Calculations on VMnAs (P$\bar{6}$2m) with LDA (remark: the magnetic order is undecided) yield a magnetic moment per atom of 0.01 μ_B/atom.